First-principles data

With HSE06 on r2SCAN geometries, we obtain for an O atom (bonded to 2 Ga and 1 Zn; 3.05 Å from the defect) at an O vacancy (charge 0; the missing O was bonded to 2 Ga and 3 Zn; nearest metals Zn at 1.7 Å, Ga at 1.7 Å, Ga at 2.3 Å, Zn at 2.4 Å and Zn at 2.5 Å) in amorphous InGaZnO4 of low density (5.53 g/cm³) (remark: such values missed their lab check; a learned potential made the glass) a ¹⁷O quadrupole coupling C_Q (eQV_zz/h) of 4.91 MHz.